CsCl-type CuZr, biaxial ε∥ = -1.5%, (111) plane / DFT (PBEsol) / volume: 16.7 Å³/atom
Ni2Si in Fm-3m / SevenNet-l3i5 (machine-learned potential) / shear modulus (Hill average): 48.88 GPa / Young's modulus (Hill average): 132.4 GPa / elastic constant C11: 205.8 GPa / elastic constant C12: 123.6 GPa / elastic constant C44: 54.92 GPa; vs measured: Ni2Si (Pnma): Young's modulus = 160.88 GPa
InGaAlP3 in P3m1, +1.5% biaxial strain in the (11-20) plane / DFT (PBEsol) / lattice constant a: 3.990 Å / lattice constant c: 19.70 Å / density: 3.768 g/cm³ / mean distance to the nearest neighbour: 2.403 Å / shortest distance from Ga to its first shell of neighbours: 2.369 Å / longest distance from Ga to its first shell of neighbours: 2.431 Å
spinel Ga2O4Zn / DFT (PBEsol) / volume: 10.4 Å³/atom
ZrTi3O8 in Cm, at 5 GPa / DFT (PBE) / computed smallest direct gap: 3.047 eV
δ′-NTi2, +3% (001) biaxial strain, out-of-plane dimension fixed / GFN1-xTB (tight binding) / energy relative to the unstrained cell: 28.47 meV/atom / mean in-plane stress, positive in tension: 11.25 GPa
Ba2HgO4Zn in P2, biaxial ε∥ = +4.5%, (100) plane / MACE-MPA-0 (machine-learned potential) / volume: 20.1 Å³/atom
PbSi in P63mc, under 2 GPa pressure / r2SCAN meta-GGA / volume: 28.7 Å³/atom
rhombohedral O3V2, under 15 GPa pressure / revPBE / net magnetic moment: 0.43 μB/atom
FLi2 in P-3m1 / DFT-LDA / density of states within about 0.2 eV of the Fermi level: 0.134 states/eV per atom
orthorhombic tridymite (SiO2) in C2221, +3% biaxial strain in the (100) plane / DFT (PBE) / mean electron effective mass: 0.57 m_e; vs measured: SiO2 (amorphous): electron mass = 0.5 m_e (film, tunnelling effective mass, thermally grown thin oxide, Fowler-Nordheim tunnelling)
BiS3Sb, isolated sheet / HSE06@PBE / computed smallest direct gap: 1.773 eV
CuCd in Pm-3m, +0.5% biaxial strain in the (001) plane / optB88-vdW (remark: without LO-TO splitting) / highest zone-center phonon frequency: 148 cm-1
WMoO6 in P4mm, at 3 GPa / DFT (PBEsol) / lattice constant a: 5.284 Å / lattice constant c: 3.919 Å / density: 5.704 g/cm³ / mean distance to the nearest neighbour: 1.813 Å / longest distance from O to its first shell of neighbours: 1.893 Å / change in volume: -1.884 %
HfO8Ti3 in Cm, +2.25% [100]/[010] shear strain / DFT (PBE) / computed smallest direct gap: 3.001 eV
CaIn10Rh2Zr in Pmmm / PET-MAD-S 1.6 (machine-learned potential) (remark: without LO-TO splitting) / highest zone-center phonon frequency: 205 cm-1